Compound, Case, Method, Remark, Zinc-67 quadrupolar coupling C_Q [MHz]
a-InGaZnO4 (cooling rate 3 K/ps), "Zn atom (bonded to 4 O and 1 H; to 5 O without the defect; 1.76 Å from the defect) at interstitial H (charge -1; as H on metal; nearest metals Zn at 1.6 Å, Zn at 1.8 Å, Ga at 2.8 Å, Ga at 3.0 Å and In at 3.1 Å)", LAK on r²SCAN geometries, such values missed their lab check; a learned potential made the glass; usually not the lowest form at this charge, 20.9